Computed values

compound  space group  case  functional  remark  result
sinoite (disilicon dinitride oxide)  -  substitutional rhenium impurity at the silicon site (Re_Si), under the most favourable growth conditions for the dopant, Δμ_Re = 0 eV and Δμ_Si = -1.69 eV relative to the elemental phases  r²SCAN with HSE06 band edges  an unsure finite-size correction; not checked against measurements  formation energy with Fermi level at valence band top (charge +3) 1.46 eV; formation energy with Fermi level at valence band top (charge -3) 19.76 eV; formation energy with Fermi level at valence band top (charge -4) 26.13 eV
monoclinic arsenic triselenide  P2_1/c  tantalum interstitial (Ta_i), optimal growth conditions for doping, Ta at -2.36 eV on a chemical-potential scale where the pure element is 0  r²SCAN+rVV10 with HSE06 band edges  a lower state may be missing; an unsure finite-size correction; not checked against measurements  formation energy with Fermi level at valence band top (charge +5) 0.96 eV; formation energy with Fermi level at valence band top (charge +4) 0.89 eV
zinc-blende gallium antimonide  F-43m  substitutional arsenic impurity at the gallium site (As_Ga), under the most favourable growth conditions for the dopant, Δμ_As = -0.46 eV and Δμ_Ga = -0.42 eV relative to the elemental phases  r²SCAN+rVV10 with HSE06 band edges  an unsure finite-size correction; not checked against measurements  formation energy with Fermi level at valence band top (charge +2) 1.36 eV; formation energy with Fermi level at valence band top (charge +1) 1.42 eV; formation energy with Fermi level at valence band top (charge 0) 1.85 eV; formation energy with Fermi level in mid gap 1.85 eV
wurtzite GaN  P63mc  interstitial Ru, in the growth that favours it most, with chemical potentials relative to the elements of -0.79 eV for Ru  r²SCAN with HSE06 band edges + a polaron self-interaction correction  a lower state may be missing; not checked against measurements  formation energy with Fermi level at valence band top (charge +1) 6.58 eV
alpha-silicon nitride  P31c  substitutional zirconium impurity at the silicon site (Zr_Si), 6c site, 4 N neighbors, mean distance 1.74 Å, chemical potentials giving the lowest formation energy: Δμ(Zr) = -2.88 eV, Δμ(Si) = -1.6 eV (elemental references)  r²SCAN with HSE06 band edges  not converged with the cell's size; not checked against measurements  formation energy with Fermi level at valence band top (charge 0) 1.87 eV; formation energy with Fermi level at valence band top (charge -1) 6.90 eV; formation energy with Fermi level at valence band top (charge -2) 12.57 eV; formation energy with Fermi level in mid gap 1.87 eV
h-BN  P63/mmc  Re on B's site, in the growth that favours it most, with chemical potentials relative to the elements of 0 eV for Re and -1.77 eV for B  r²SCAN+rVV10 with HSE06 band edges  not converged with the cell's size; an unsure finite-size correction; not checked against measurements  formation energy with Fermi level at valence band top (charge +3) 4.05 eV; formation energy with Fermi level at valence band top (charge +2) 3.06 eV; formation energy with Fermi level at valence band top (charge -3) 21.65 eV
rhombohedral antimony telluride  -  substitutional copper impurity at the antimony site (Cu_Sb), under the most favourable growth conditions for the dopant, Δμ_Cu = -0.14 eV and Δμ_Sb = -0.33 eV relative to the elemental phases  r²SCAN+rVV10 with HSE06 band edges  an unsure finite-size correction; not checked against measurements  formation energy with Fermi level at valence band top (charge -2) 0.32 eV; formation energy with Fermi level in mid gap -0.11 eV
alpha-molybdenum ditelluride  -  substitutional tantalum impurity at the molybdenum site (Ta_Mo), under the most favourable growth conditions for the dopant, Δμ_Ta = -0.56 eV and Δμ_Mo = -0.2 eV relative to the elemental phases  r²SCAN+rVV10 with HSE06 band edges  not checked against measurements  formation energy with Fermi level at valence band top (charge -1) 0.50 eV; formation energy with Fermi level in mid gap -0.09 eV
rhombohedral yttrium oxyfluoride  R-3m  nitrogen interstitial (N_i), optimal growth conditions for doping, N at -1.03 eV on a chemical-potential scale where the pure element is 0  r²SCAN with HSE06 band edges  a lower state may be missing; an unsure finite-size correction; not checked against measurements  formation energy with Fermi level at valence band top (charge +3) 0.19 eV
beta-gallium oxide  C2/m  hydrogen interstitial (H_i), optimal growth conditions for doping, H at -0.71 eV on a chemical-potential scale where the pure element is 0  r²SCAN with HSE06 band edges  a lower state may be missing; not checked against measurements  formation energy with Fermi level at valence band top (charge +1) -2.22 eV; formation energy with Fermi level at valence band top (charge -1) 6.39 eV; formation energy with Fermi level in mid gap -0.12 eV
2H-tungsten diselenide  -  substitutional cerium impurity at the tungsten site (Ce_W), μ_Ce = 0 eV and μ_W = 0 eV, referenced to the elements  r²SCAN+rVV10 with HSE06 band edges  the defect may not keep this charge in a larger cell; not checked against measurements  formation energy with Fermi level at valence band top (charge +2) 0.65 eV; formation energy with Fermi level at valence band top (charge +1) 0.22 eV
alpha-alumina  R-3c  silver interstitial (Ag_i), optimal growth conditions for doping, Ag at 0 eV on a chemical-potential scale where the pure element is 0  r²SCAN with HSE06 band edges  a lower state may be missing; the guest may have taken a host atom's site; not checked against measurements  formation energy with Fermi level at valence band top (charge +2) 2.44 eV; formation energy with Fermi level at valence band top (charge +1) 5.20 eV; formation energy with Fermi level in mid gap 9.25 eV
ferroelectric LiTaO3  R3c  Mo on Ta's site, in the growth that favours it most, with chemical potentials relative to the elements of -1.93 eV for Mo and -5.36 eV for Ta  r²SCAN with HSE06 band edges  not checked against measurements  formation energy with Fermi level at valence band top (charge +1) -2.83 eV; formation energy with Fermi level at valence band top (charge 0) 0.76 eV; formation energy with Fermi level at valence band top (charge -1) 4.59 eV; formation energy with Fermi level at valence band top (charge -2) 8.72 eV; formation energy with Fermi level in mid gap -0.11 eV
alpha-Bi2Te3  -  Al on Bi's site, in the growth that favours it most, with chemical potentials relative to the elements of -1.21 eV for Al and -0.57 eV for Bi  r²SCAN+rVV10 with HSE06 band edges  the defect may not keep this charge in a larger cell; not checked against measurements  formation energy with Fermi level at valence band top (charge -1) 1.51 eV; formation energy with Fermi level at valence band top (charge -2) 2.60 eV
orthorhombic YF3  Pnma  Ge on Y's site, in the growth that favours it most, with chemical potentials relative to the elements of 0 eV for Ge and -7.87 eV for Y  r²SCAN with HSE06 band edges  an unsure finite-size correction; not checked against measurements  formation energy with Fermi level at valence band top (charge -3) 24.65 eV
B-Ta2O5  C2/c  vanadium (V, which isn't a vacancy) on Ta's site, with the pure elements as reservoirs  DFT-HSE06  a hybrid suits this metal reservoir poorly; not checked against measurements  formation energy with Fermi level at valence band top (charge -3) 12.79 eV